{"compound": "tetragonal La2N2Zn", "space_group": "I4/mmm", "system": "Ga substitutional on Zn, 1 in 5", "method": "PBEsol", "density of states within about 0.4 eV of the Fermi level [states/eV per atom]": 0.276}
{"compound": "trigonal Hf4SSe6Te", "space_group": "P3m1", "method": "rVV10", "density of states within about 0.4 eV of the Fermi level [states/eV per atom]": 0.171}
{"compound": "HfZrAsP", "space_group": "P-6m2", "system": "neutral Hf vacancy, 32-atom cell", "method": "r2SCAN", "density of states within about 0.4 eV of the Fermi level [states/eV per atom]": 0.351}
{"compound": "hexagonal CoP2W", "space_group": "P63/mmc", "system": "Ni substitutional on Co, 1 in 8", "method": "r2SCAN", "density of states within about 0.4 eV of the Fermi level [states/eV per atom]": 0.370}
{"compound": "CsIn3", "space_group": "I-4m2", "method": "PBEsol", "remark": "doubtful: the average over energy may be far from the value at the Fermi level itself, and can even change the other way", "density of states within about 0.4 eV of the Fermi level [states/eV per atom]": 0.240}
{"compound": "orthorhombic Ba2CuO3", "space_group": "Immm", "system": "Ti substitutional on Ba, 1 in 10", "method": "PBEsol", "remark": "doubtful: two programs disagree under PBEsol", "density of states within about 0.4 eV of the Fermi level [states/eV per atom]": 0.206, "net spin moment of the cell [μB]": 1.001, "largest spin moment on one atom [μB]": 0.400}
{"compound": "monoclinic N7Zr8", "space_group": "C2/m", "system": "O substitutional on N (site 4 of 4), 1 in 14", "method": "LDA", "density of states within about 0.4 eV of the Fermi level [states/eV per atom]": 0.367}
{"compound": "K2NiF4-type O4RuSr2", "system": "Y substitutional on Sr, 1 in 10", "method": "N12", "density of states within about 0.4 eV of the Fermi level [states/eV per atom]": 0.491}
{"compound": "rhombohedral CHf2Se", "space_group": "R3m", "system": "Sn substitutional on Hf (site 1 of 2), 1 in 14", "method": "OFR2", "density of states within about 0.4 eV of the Fermi level [states/eV per atom]": 0.222}
{"compound": "monoclinic Ca2GaMnO5", "space_group": "Cm", "method": "LDA", "density of states within about 0.4 eV of the Fermi level [states/eV per atom]": 0.080, "spin polarisation near the Fermi level [%]": 95.08, "largest spin moment on one atom [μB]": 3.781}
{"compound": "Ta3S2", "space_group": "I4/mmm", "system": "neutral C interstitial, 25-atom cell", "method": "LDA", "density of states within about 0.4 eV of the Fermi level [states/eV per atom]": 0.472}
{"compound": "rhombohedral AlAu4ScZn2", "space_group": "R-3m", "system": "neutral Al on the Sc site, 32-atom cell", "method": "r2SCAN", "density of states within about 0.4 eV of the Fermi level [states/eV per atom]": 0.318}
{"compound": "Co4In3Sn4Pb", "space_group": "Amm2", "method": "optB88-vdW", "density of states within about 0.4 eV of the Fermi level [states/eV per atom]": 0.760}
{"compound": "tetragonal CmCdO2", "space_group": "P4/mmm", "method": "LDA+U+SOC", "remark": "doubtful", "density of states within about 0.4 eV of the Fermi level [states/eV per atom]": 0.272}
{"compound": "monoclinic FeMn2S4", "space_group": "Cm", "system": "neutral Fe self-interstitial, 28-atom cell", "method": "PBEsol", "density of states within about 0.4 eV of the Fermi level [states/eV per atom]": 0.769, "spin polarisation near the Fermi level [%]": 9.48, "net spin moment of the cell [μB]": 3.549, "largest spin moment on one atom [μB]": 3.500}
{"compound": "rhombohedral C7Hf2Ta5", "space_group": "R-3m", "system": "W substitutional on Ta (site 1 of 3), 5% W", "method": "PBEsol", "density of states within about 0.4 eV of the Fermi level [states/eV per atom]": 0.283}
{"compound": "monoclinic NSc2TiZn", "space_group": "P2/m", "system": "Ga substitutional on Zn, 1 in 6", "method": "HSE06", "density of states within about 0.4 eV of the Fermi level [states/eV per atom]": 0.359}
{"compound": "tetragonal Ca2PdZn7", "space_group": "P-4m2", "system": "neutral Pd on the Zn site (site 1 of 5), 30-atom cell", "method": "PBEsol", "remark": "doubtful", "density of states within about 0.4 eV of the Fermi level [states/eV per atom]": 0.407}
{"compound": "tetragonal Cu9Ga2Zn", "space_group": "P4/mmm", "system": "neutral Zn on the Cu site (site 1 of 4), 48-atom cell", "method": "r2SCAN", "density of states within about 0.4 eV of the Fermi level [states/eV per atom]": 0.275}
{"compound": "hexagonal AlC3Ti2W2", "space_group": "P-6m2", "system": "Cd substitutional on Al (next to 6 Al and 6 W), 12.5% Cd", "method": "HSE06", "remark": "doubtful: the cells may differ in a second way, such as a distortion that only some of them made, so their differences needn't come from the stated change", "density of states within about 0.4 eV of the Fermi level [states/eV per atom]": 0.341}
{"compound": "Ta2WMoSe8", "space_group": "P1", "method": "TM", "density of states within about 0.4 eV of the Fermi level [states/eV per atom]": 0.494}
{"compound": "NiAs-type SeTi", "space_group": "P63/mmc", "system": "Sc substitutional on Ti, 1 in 18", "method": "r²SCAN+rVV10", "density of states within about 0.4 eV of the Fermi level [states/eV per atom]": 0.662}
{"compound": "MgYAgCu", "space_group": "F-43m", "system": "neutral Mg vacancy, 32-atom cell", "method": "HSE03", "density of states within about 0.4 eV of the Fermi level [states/eV per atom]": 0.603}
{"compound": "rhombohedral BaCaGaIr", "space_group": "R3m", "system": "neutral Ca on the Ba site, 28-atom cell", "method": "r2SCAN", "density of states within about 0.4 eV of the Fermi level [states/eV per atom]": 0.756}